Calculated properties

At the r2SCAN+rVV10 level, a neutral O-site vacancy (VO) in La9In3O2 (P-3m1) (cell size N_atoms = 28) shows a mean density of states in a window of roughly ±0.4 eV centred on EF of 0.967 states/eV per atom.

According to HSE, Ti4RuNi3Si4 (Pm) has a mean density of states in a window of roughly ±0.4 eV centred on EF of 0.464 states/eV per atom.

At the r2SCAN+rVV10 level, Ir substituting for Co in Co2AlSi2 (P-3m1) (1 in 18) shows a mean density of states in a window of roughly ±0.4 eV centred on EF of 0.315 states/eV per atom.

At the GGA-PBEsol level, a neutral Sn-site vacancy (VSn) in SnGe6Si (R3) (cell size N_atoms = 32) shows a mean density of states in a window of roughly ±0.4 eV centred on EF of 0.275 states/eV per atom.

At the r²SCAN level, Sr2Pt4Zn3Al (P-4m2) shows a mean density of states in a window of roughly ±0.4 eV centred on EF of 0.329 states/eV per atom.

At the r²SCAN level, TiV3ZnAlC2 (Cm) shows a mean density of states in a window of roughly ±0.4 eV centred on EF of 0.508 states/eV per atom and an enthalpy of mixing ΔH_mix from the P-6m2 end members V4ZnAlC2 and Ti4ZnAlC2 of -4.347 meV per atom.

At the HSE12 level, Zr4CoPd (P4/mcc) shows a mean density of states in a window of roughly ±0.4 eV centred on EF of 0.709 states/eV per atom.

According to r2SCAN+SOC, a Mg atom occupying a Sc lattice site (MgSc) in discandium carbide (Sc2C) (P-3m1) (1/18 substitution) has a mean density of states in a window of roughly ±0.4 eV centred on EF of 0.670 states/eV per atom.

At the r²SCAN level, Li2RuSnO6 (Pnn2) shows a mean density of states in a window of roughly ±0.4 eV centred on EF of 0.217 states/eV per atom, a spin polarization near the Fermi level of 94.41 % and a max. atomic spin moment ms of 1.173 μB.

At the WC level, AuCu4In (F-43m) shows a mean density of states in a window of roughly ±0.4 eV centred on EF of 0.330 states/eV per atom.

At the HSE level, Ba4PoI4 (C2/m) shows a mean density of states in a window of roughly ±0.4 eV centred on EF of 0.424 states/eV per atom.

According to r²SCAN, a neutral Cu-site vacancy (VCu) (site 1 of 3) in Au3Cu5 (Cmmm) (cell size N_atoms = 32) has a mean density of states in a window of roughly ±0.4 eV centred on EF of 0.272 states/eV per atom.